Relaxed structures from a DFT study of Fe on Ga's site at the threading edge (a-type) dislocation in GaN (P63mc)

They can include metastable forms and reference structures, such as a clean host or a free molecule. Learned potentials proposed many of the starting structures, and made any amorphous part.

The defect in the dipole's cell (FeGa339N340, net moment 5 μB), relaxed in r2SCAN:
680
Lattice="27.1075 0 -0.0001 1.6682 27.6389 -0.0003 0 0 10.3674" pbc="T T T"
Ga 19.47 0.193 0
Ga 22.825 0.219 -0.001
Ga 16.104 0.297 0
Ga 26.221 0.364 -0.001
Ga 2.526 0.541 -0.001
Ga 12.703 0.492 0
Ga 5.93 0.689 -0.001
Ga 9.302 0.672 -0.001
Ga 19.684 16.699 0
Ga 13.763 17.242 0
Ga 10.713 17.38 -0.001
Ga 18.467 19.768 0.006
Ga 15.447 19.971 0.002
Ga 12.346 20.106 0
Ga 24.701 22.502 0.006
Ga 17.534 22.582 0.003
Ga 14.178 22.772 -0.001
Ga 22.827 25.094 0.005
Ga 19.41 25.151 0.006
Ga 26.259 25.261 0.002
Ga 2.561 25.445 -0.001
Ga 15.99 25.359 0.001
Ga 12.61 25.539 -0.001
Ga 9.271 25.618 -0.001
Ga 21.216 19.224 0.124
Ga 21.017 22.351 0.052
N 18.028 8.433 1.947
N 21.16 8.38 1.946
N 24.298 8.421 1.945
N 14.935 8.574 1.945
N 27.406 8.557 1.944
N 3.324 8.781 1.935
N 11.919 8.788 1.937
N 6.142 9.183 1.887
N 9.104 9.183 1.887
N 19.632 11.181 1.938
N 22.699 11.168 1.937
N 16.597 11.322 1.94
N 25.747 11.288 1.937
N 1.635 11.517 1.936
N 13.607 11.54 1.938
N 4.569 11.817 1.921
N 10.676 11.824 1.922
N 7.624 11.94 1.917
N 21.168 13.923 1.928
N 24.191 14.003 1.928
N 18.162 14.058 1.933
N 15.189 14.301 1.939
N 27.164 14.257 1.935
N 3.032 14.51 1.933
N 12.212 14.53 1.935
N 6.08 14.654 1.931
N 9.166 14.659 1.932
N 22.665 16.68 1.91
N 19.707 16.761 1.922
N 25.594 16.984 1.93
N 16.77 17.056 1.938
N 1.471 17.229 1.937
N 13.773 17.262 1.941
N 4.525 17.377 1.938
N 7.622 17.431 1.939
N 10.719 17.392 1.94
N 21.25 19.538 1.929
N 23.959 19.701 1.923
N 18.447 19.8 1.936
N 26.915 19.933 1.933
N 15.434 19.983 1.943
N 2.894 20.078 1.941
N 12.341 20.11 1.946
N 6.038 20.162 1.945
N 9.198 20.173 1.946
N 19.469 0.169 1.967
N 22.82 0.19 1.966
N 16.106 0.271 1.967
N 26.218 0.328 1.963
N 2.523 0.507 1.964
N 12.706 0.462 1.967
N 9.303 0.65 1.97
N 5.93 0.665 1.97
N 17.832 2.921 1.962
N 21.146 2.885 1.96
N 24.472 2.937 1.96
N 14.487 3.044 1.963
N 0.737 3.071 1.961
N 11.084 3.244 1.968
N 4.157 3.261 1.967
N 7.623 3.445 1.981
N 19.524 5.626 1.955
N 22.782 5.626 1.955
N 16.26 5.704 1.958
N 26.061 5.704 1.956
N 2.279 5.862 1.961
N 12.957 5.859 1.962
N 5.696 6.135 1.972
N 9.551 6.131 1.973
N 20.99 22.34 1.994
N 24.712 22.46 1.967
N 17.521 22.562 1.966
N 28.113 22.682 1.955
N 4.324 22.825 1.954
N 14.171 22.756 1.959
N 7.609 22.89 1.955
N 10.882 22.867 1.956
N 19.405 25.134 1.975
N 22.817 25.064 1.975
N 26.255 25.225 1.966
N 15.99 25.331 1.966
N 2.56 25.412 1.96
N 12.61 25.516 1.964
N 5.933 25.557 1.961
N 9.271 25.597 1.963
Fe 22.975 21.378 2.544
Ga 19.482 2.02 2.591
Ga 22.816 2.039 2.59
Ga 16.136 2.119 2.592
Ga 26.185 2.167 2.591
Ga 2.483 2.346 2.594
Ga 12.748 2.307 2.594
Ga 5.916 2.525 2.597
Ga 9.324 2.511 2.597
Ga 21.152 4.728 2.59
Ga 17.874 4.764 2.59
Ga 24.438 4.777 2.59
Ga 0.653 4.905 2.59
Ga 14.572 4.885 2.59
Ga 4.046 5.098 2.595
Ga 11.195 5.085 2.595
Ga 7.625 5.311 2.634
Ga 16.432 7.543 2.592
Ga 19.577 7.465 2.591
Ga 22.742 7.465 2.591
Ga 25.898 7.541 2.591
Ga 1.904 7.685 2.592
Ga 13.336 7.686 2.592
Ga 4.919 7.898 2.592
Ga 10.327 7.897 2.592
Ga 21.163 10.212 2.591
Ga 18.074 10.268 2.592
Ga 24.258 10.255 2.59
Ga 15.031 10.416 2.591
Ga 27.317 10.396 2.59
Ga 3.207 10.622 2.586
Ga 12.04 10.631 2.586
Ga 6.123 10.974 2.585
Ga 9.124 10.974 2.585
Ga 19.631 13.003 2.589
Ga 22.701 12.989 2.588
Ga 25.747 13.117 2.587
Ga 16.606 13.158 2.588
Ga 1.622 13.359 2.585
Ga 13.627 13.386 2.587
Ga 4.592 13.629 2.587
Ga 10.656 13.637 2.588
Ga 7.624 13.739 2.587
Ga 21.167 15.726 2.585
Ga 24.212 15.815 2.582
Ga 18.155 15.883 2.584
Ga 15.204 16.146 2.587
Ga 27.161 16.097 2.584
Ga 3.038 16.338 2.587
Ga 12.21 16.358 2.589
Ga 6.086 16.473 2.588
Ga 9.161 16.479 2.589
Ga 22.655 18.474 2.568
Ga 19.766 18.58 2.574
Ga 25.508 18.821 2.583
Ga 16.876 18.902 2.589
Ga 1.392 19.064 2.586
Ga 13.849 19.098 2.59
Ga 4.486 19.206 2.587
Ga 10.753 19.222 2.589
Ga 7.62 19.259 2.588
Ga 19.169 21.55 2.574
Ga 26.483 21.729 2.573
Ga 15.781 21.795 2.583
Ga 2.705 21.901 2.582
Ga 12.493 21.938 2.586
Ga 5.982 21.992 2.586
Ga 9.237 22.005 2.587
Ga 21.093 24.189 2.59
Ga 24.577 24.293 2.587
Ga 17.648 24.395 2.588
Ga 28.007 24.507 2.586
Ga 14.257 24.591 2.589
Ga 4.277 24.658 2.587
Ga 7.608 24.727 2.589
Ga 10.921 24.704 2.589
Ga 22.815 26.931 2.59
Ga 19.437 26.988 2.591
Ga 26.215 27.065 2.59
Ga 2.521 27.246 2.591
Ga 16.035 27.174 2.592
Ga 5.921 27.4 2.591
Ga 9.28 27.445 2.592
Ga 12.638 27.362 2.592
Ga 7.623 8.455 2.716
N 21.153 4.743 4.548
N 17.877 4.778 4.549
N 24.437 4.796 4.547
N 0.647 4.929 4.549
N 16.44 7.537 4.537
N 19.579 7.466 4.539
N 22.74 7.467 4.538
N 25.891 7.54 4.536
N 1.885 7.676 4.531
N 13.355 7.672 4.532
N 4.884 7.872 4.521
N 10.363 7.869 4.522
N 7.623 8.159 4.508
N 21.162 10.204 4.532
N 24.262 10.245 4.531
N 18.069 10.254 4.533
N 15.023 10.395 4.532
N 27.324 10.379 4.53
N 3.216 10.603 4.526
N 12.032 10.609 4.527
N 6.139 10.931 4.503
N 9.109 10.931 4.504
N 19.622 12.985 4.526
N 22.707 12.973 4.524
N 16.587 13.131 4.528
N 25.763 13.097 4.525
N 1.638 13.339 4.528
N 13.611 13.362 4.53
N 4.607 13.606 4.52
N 10.641 13.613 4.521
N 7.625 13.718 4.517
N 21.163 15.699 4.513
N 18.127 15.844 4.517
N 24.227 15.79 4.512
N 15.192 16.122 4.531
N 27.166 16.08 4.527
N 3.047 16.32 4.528
N 12.199 16.339 4.531
N 6.09 16.459 4.528
N 9.157 16.465 4.529
N 22.659 18.422 4.479
N 19.71 18.498 4.487
N 25.481 18.811 4.522
N 16.876 18.877 4.532
N 1.384 19.05 4.533
N 13.851 19.083 4.538
N 4.484 19.2 4.536
N 10.753 19.215 4.538
N 7.619 19.255 4.537
N 23.066 21.45 4.539
N 26.482 21.743 4.549
N 2.701 21.912 4.547
N 12.499 21.946 4.549
N 5.982 22.002 4.546
N 9.24 22.013 4.547
N 19.481 2.042 4.555
N 16.136 2.141 4.556
N 22.818 2.065 4.554
N 26.187 2.2 4.553
N 12.746 2.336 4.559
N 2.484 2.38 4.557
N 5.918 2.549 4.567
N 9.322 2.534 4.568
N 14.578 4.901 4.551
N 4.041 5.125 4.558
N 11.199 5.108 4.559
N 7.625 5.322 4.593
N 19.179 21.545 4.567
N 15.793 21.801 4.555
N 21.109 24.199 4.572
N 24.584 24.345 4.557
N 17.652 24.42 4.559
N 28.009 24.541 4.551
N 14.258 24.614 4.555
N 4.279 24.684 4.551
N 7.61 24.747 4.552
N 10.922 24.724 4.553
N 19.439 27.005 4.562
N 22.816 26.958 4.561
N 26.22 27.104 4.555
N 16.033 27.203 4.558
N 2.525 27.283 4.554
N 5.925 27.429 4.557
N 12.635 27.389 4.559
N 9.28 27.469 4.558
Ga 19.47 0.193 5.183
Ga 22.826 0.22 5.183
Ga 16.105 0.296 5.184
Ga 26.222 0.365 5.183
Ga 2.526 0.542 5.183
Ga 12.704 0.492 5.184
Ga 5.93 0.689 5.183
Ga 9.302 0.671 5.183
Ga 17.832 2.941 5.181
Ga 21.147 2.905 5.181
Ga 24.474 2.962 5.18
Ga 0.738 3.102 5.18
Ga 14.487 3.068 5.181
Ga 4.157 3.295 5.18
Ga 11.083 3.275 5.181
Ga 7.622 3.455 5.182
Ga 19.526 5.634 5.179
Ga 22.782 5.636 5.179
Ga 16.265 5.711 5.177
Ga 26.058 5.717 5.176
Ga 2.272 5.875 5.172
Ga 12.963 5.867 5.172
Ga 5.697 6.162 5.169
Ga 9.549 6.157 5.169
Ga 18.029 8.424 5.181
Ga 21.16 8.375 5.181
Ga 24.298 8.416 5.18
Ga 27.403 8.545 5.18
Ga 14.939 8.557 5.181
Ga 3.316 8.761 5.179
Ga 11.928 8.764 5.179
Ga 6.174 9.126 5.157
Ga 9.073 9.125 5.158
Ga 19.627 11.165 5.182
Ga 22.703 11.154 5.181
Ga 16.585 11.3 5.181
Ga 25.758 11.271 5.18
Ga 1.646 11.497 5.177
Ga 13.596 11.516 5.178
Ga 4.589 11.789 5.173
Ga 10.656 11.795 5.174
Ga 7.624 11.915 5.172
Ga 21.167 13.898 5.182
Ga 18.143 14.025 5.181
Ga 24.205 13.982 5.18
Ga 27.179 14.239 5.177
Ga 15.172 14.275 5.179
Ga 3.049 14.49 5.178
Ga 12.195 14.507 5.18
Ga 6.087 14.639 5.178
Ga 9.159 14.644 5.179
Ga 22.677 16.64 5.18
Ga 19.68 16.695 5.181
Ga 16.757 17.032 5.18
Ga 25.595 16.976 5.177
Ga 1.477 17.212 5.18
Ga 13.763 17.243 5.183
Ga 4.528 17.366 5.181
Ga 7.621 17.423 5.181
Ga 10.713 17.38 5.183
Ga 23.893 19.703 5.174
Ga 18.468 19.768 5.188
Ga 26.886 19.924 5.18
Ga 15.448 19.971 5.185
Ga 2.882 20.077 5.181
Ga 12.346 20.106 5.184
Ga 6.034 20.164 5.182
Ga 9.198 20.174 5.182
Ga 21.055 22.339 5.226
Ga 24.703 22.503 5.176
Ga 17.54 22.581 5.189
Ga 28.103 22.706 5.179
Ga 4.321 22.844 5.18
Ga 14.179 22.772 5.183
Ga 7.609 22.905 5.181
Ga 10.885 22.881 5.182
Ga 19.412 25.147 5.189
Ga 22.828 25.096 5.187
Ga 26.26 25.262 5.183
Ga 2.561 25.445 5.182
Ga 15.991 25.357 5.186
Ga 12.61 25.539 5.183
Ga 5.934 25.582 5.182
Ga 9.271 25.618 5.183
Ga 21.206 19.196 5.318
N 22.823 0.193 7.149
N 26.219 0.33 7.146
N 2.524 0.507 7.147
N 17.832 2.92 7.145
N 21.145 2.885 7.144
N 24.473 2.938 7.144
N 14.488 3.042 7.147
N 0.738 3.071 7.145
N 19.524 5.625 7.139
N 22.782 5.626 7.139
N 16.26 5.703 7.141
N 26.061 5.705 7.14
N 2.279 5.863 7.144
N 12.957 5.858 7.146
N 18.028 8.432 7.13
N 21.16 8.379 7.13
N 24.298 8.422 7.129
N 14.934 8.573 7.129
N 27.406 8.558 7.127
N 3.324 8.782 7.119
N 11.919 8.787 7.12
N 6.142 9.183 7.07
N 9.103 9.182 7.071
N 19.632 11.179 7.122
N 22.699 11.168 7.121
N 16.595 11.319 7.124
N 25.747 11.289 7.121
N 1.634 11.519 7.12
N 13.606 11.54 7.122
N 4.569 11.817 7.105
N 10.675 11.824 7.106
N 7.623 11.94 7.1
N 21.168 13.92 7.111
N 18.157 14.049 7.116
N 24.19 14.005 7.112
N 15.187 14.299 7.123
N 27.162 14.262 7.119
N 3.031 14.511 7.116
N 12.211 14.529 7.118
N 6.079 14.654 7.115
N 9.166 14.659 7.115
N 19.694 16.739 7.103
N 22.662 16.682 7.096
N 25.585 16.997 7.115
N 16.766 17.053 7.122
N 1.468 17.23 7.12
N 13.771 17.262 7.124
N 4.523 17.377 7.122
N 7.621 17.431 7.123
N 10.718 17.392 7.124
N 21.206 19.488 7.112
N 23.924 19.731 7.104
N 18.437 19.79 7.119
N 26.906 19.936 7.118
N 15.431 19.983 7.126
N 2.889 20.079 7.125
N 12.339 20.111 7.129
N 6.036 20.162 7.128
N 9.197 20.173 7.13
N 24.708 22.482 7.145
N 28.11 22.685 7.138
N 4.324 22.825 7.138
N 14.176 22.755 7.143
N 7.609 22.89 7.139
N 10.883 22.867 7.14
N 26.259 25.23 7.148
N 2.561 25.413 7.144
N 12.612 25.515 7.148
N 5.933 25.557 7.145
N 9.271 25.597 7.147
N 19.47 0.169 7.151
N 16.109 0.267 7.151
N 12.708 0.46 7.15
N 9.304 0.649 7.154
N 5.93 0.665 7.153
N 11.085 3.243 7.152
N 4.157 3.261 7.151
N 7.623 3.444 7.165
N 5.696 6.135 7.156
N 9.552 6.131 7.157
N 21.091 22.319 7.182
N 17.541 22.554 7.152
N 19.418 25.12 7.159
N 22.826 25.074 7.158
N 15.995 25.326 7.15
Ga 19.482 2.02 7.775
Ga 22.817 2.041 7.774
Ga 16.137 2.116 7.775
Ga 26.186 2.168 7.775
Ga 2.483 2.346 7.777
Ga 12.749 2.306 7.777
Ga 5.916 2.525 7.781
Ga 9.324 2.51 7.781
Ga 21.152 4.728 7.774
Ga 17.874 4.763 7.774
Ga 24.438 4.778 7.773
Ga 0.653 4.906 7.774
Ga 14.572 4.884 7.774
Ga 4.046 5.098 7.779
Ga 11.195 5.084 7.779
Ga 7.625 5.311 7.817
Ga 16.432 7.542 7.776
Ga 19.577 7.465 7.775
Ga 22.742 7.465 7.774
Ga 25.898 7.542 7.775
Ga 1.903 7.686 7.775
Ga 13.335 7.685 7.776
Ga 4.919 7.898 7.775
Ga 10.326 7.896 7.776
Ga 21.163 10.211 7.774
Ga 18.074 10.267 7.775
Ga 24.258 10.255 7.774
Ga 15.03 10.414 7.774
Ga 27.317 10.397 7.773
Ga 3.206 10.623 7.769
Ga 12.04 10.631 7.77
Ga 6.123 10.974 7.769
Ga 9.124 10.974 7.769
Ga 19.63 13.001 7.773
Ga 22.701 12.988 7.771
Ga 25.746 13.119 7.77
Ga 16.602 13.153 7.773
Ga 1.62 13.362 7.768
Ga 13.626 13.385 7.77
Ga 4.591 13.63 7.771
Ga 10.656 13.637 7.772
Ga 7.624 13.739 7.771
Ga 21.165 15.723 7.767
Ga 24.208 15.819 7.766
Ga 18.145 15.87 7.77
Ga 15.201 16.144 7.771
Ga 27.154 16.104 7.767
Ga 3.035 16.339 7.771
Ga 12.208 16.358 7.773
Ga 6.084 16.473 7.772
Ga 9.16 16.479 7.773
Ga 19.739 18.549 7.763
Ga 22.636 18.48 7.751
Ga 25.486 18.838 7.764
Ga 16.866 18.899 7.773
Ga 1.386 19.065 7.77
Ga 13.846 19.098 7.774
Ga 4.483 19.207 7.771
Ga 10.751 19.222 7.773
Ga 7.618 19.259 7.772
Ga 23.059 21.425 7.762
Ga 19.19 21.52 7.757
Ga 26.486 21.732 7.76
Ga 15.788 21.792 7.765
Ga 2.704 21.901 7.766
Ga 12.495 21.938 7.77
Ga 5.982 21.992 7.769
Ga 9.237 22.005 7.771
Ga 21.115 24.185 7.771
Ga 24.585 24.311 7.771
Ga 17.656 24.389 7.772
Ga 28.009 24.51 7.771
Ga 14.259 24.589 7.773
Ga 4.277 24.658 7.771
Ga 7.608 24.727 7.772
Ga 10.922 24.704 7.773
Ga 22.817 26.936 7.775
Ga 19.442 26.981 7.774
Ga 26.218 27.07 7.774
Ga 2.522 27.247 7.774
Ga 16.038 27.171 7.775
Ga 5.922 27.4 7.775
Ga 9.28 27.445 7.775
Ga 12.639 27.362 7.775
Ga 7.622 8.455 7.899
N 19.481 2.042 9.739
N 16.136 2.142 9.739
N 22.818 2.065 9.738
N 26.187 2.2 9.737
N 12.746 2.336 9.742
N 2.484 2.38 9.741
N 21.153 4.743 9.731
N 17.877 4.778 9.732
N 24.437 4.796 9.731
N 0.647 4.929 9.732
N 14.578 4.902 9.734
N 4.041 5.125 9.742
N 11.199 5.108 9.743
N 16.44 7.537 9.721
N 19.579 7.466 9.722
N 22.74 7.467 9.722
N 25.891 7.54 9.719
N 1.885 7.676 9.714
N 13.355 7.672 9.716
N 4.884 7.872 9.704
N 10.363 7.869 9.705
N 7.623 8.159 9.692
N 21.162 10.204 9.716
N 24.262 10.245 9.715
N 18.069 10.255 9.717
N 15.024 10.395 9.716
N 27.324 10.379 9.714
N 3.216 10.603 9.71
N 12.032 10.609 9.711
N 6.139 10.931 9.687
N 9.109 10.931 9.687
N 19.622 12.986 9.709
N 22.707 12.974 9.708
N 16.588 13.132 9.712
N 25.763 13.097 9.708
N 1.638 13.339 9.711
N 13.611 13.362 9.714
N 4.607 13.606 9.704
N 10.641 13.613 9.705
N 7.625 13.718 9.7
N 21.163 15.7 9.696
N 18.13 15.846 9.704
N 24.227 15.791 9.696
N 15.192 16.122 9.715
N 27.167 16.08 9.709
N 3.047 16.32 9.712
N 12.199 16.339 9.715
N 6.09 16.459 9.711
N 9.157 16.465 9.712
N 22.662 18.425 9.663
N 19.716 18.502 9.682
N 25.484 18.812 9.702
N 16.876 18.877 9.716
N 1.385 19.049 9.716
N 13.851 19.083 9.722
N 4.484 19.2 9.719
N 10.753 19.215 9.721
N 7.619 19.255 9.72
N 19.177 21.543 9.743
N 26.482 21.742 9.732
N 15.792 21.8 9.737
N 2.701 21.912 9.73
N 12.499 21.946 9.733
N 5.982 22.002 9.729
N 9.239 22.013 9.73
N 24.583 24.344 9.743
N 17.652 24.421 9.743
N 28.008 24.541 9.736
N 14.258 24.614 9.739
N 4.279 24.684 9.735
N 7.61 24.747 9.735
N 10.922 24.724 9.737
N 19.438 27.007 9.744
N 22.815 26.957 9.746
N 26.22 27.103 9.739
N 16.033 27.203 9.741
N 2.525 27.283 9.738
N 5.925 27.429 9.741
N 12.635 27.389 9.743
N 9.28 27.469 9.742
N 5.918 2.549 9.751
N 9.322 2.534 9.751
N 7.625 5.322 9.776
N 23.064 21.448 9.751
N 21.106 24.201 9.753
Ga 6.174 9.126 10.341
Ga 9.073 9.125 10.341
Ga 17.832 2.941 10.365
Ga 21.147 2.905 10.365
Ga 24.474 2.962 10.364
Ga 0.738 3.102 10.364
Ga 14.487 3.068 10.364
Ga 4.157 3.295 10.364
Ga 11.083 3.275 10.364
Ga 7.622 3.456 10.366
Ga 19.526 5.634 10.363
Ga 22.782 5.636 10.362
Ga 16.265 5.711 10.361
Ga 26.057 5.717 10.36
Ga 2.272 5.875 10.356
Ga 12.963 5.867 10.356
Ga 5.697 6.162 10.353
Ga 9.549 6.157 10.353
Ga 18.029 8.424 10.365
Ga 21.16 8.375 10.365
Ga 24.298 8.416 10.364
Ga 27.403 8.545 10.364
Ga 14.939 8.557 10.365
Ga 3.316 8.761 10.362
Ga 11.928 8.764 10.363
Ga 19.628 11.165 10.366
Ga 22.703 11.154 10.365
Ga 16.586 11.3 10.365
Ga 25.758 11.272 10.364
Ga 1.646 11.497 10.361
Ga 13.596 11.516 10.362
Ga 4.589 11.789 10.357
Ga 10.656 11.795 10.358
Ga 7.624 11.915 10.355
Ga 21.167 13.899 10.365
Ga 18.144 14.027 10.366
Ga 24.205 13.982 10.363
Ga 27.18 14.239 10.36
Ga 15.172 14.275 10.363
Ga 3.049 14.489 10.362
Ga 12.195 14.507 10.364
Ga 6.087 14.639 10.362
Ga 9.159 14.644 10.362
Ga 22.677 16.642 10.361
Ga 16.757 17.031 10.365
Ga 25.597 16.976 10.359
Ga 1.477 17.212 10.364
Ga 4.528 17.366 10.365
Ga 7.621 17.423 10.365
Ga 23.9 19.698 10.364
Ga 26.888 19.924 10.363
Ga 2.882 20.077 10.364
Ga 6.034 20.164 10.365
Ga 9.198 20.174 10.366
Ga 28.103 22.706 10.364
Ga 4.321 22.844 10.364
Ga 7.609 22.905 10.365
Ga 10.885 22.881 10.365
Ga 5.934 25.582 10.366
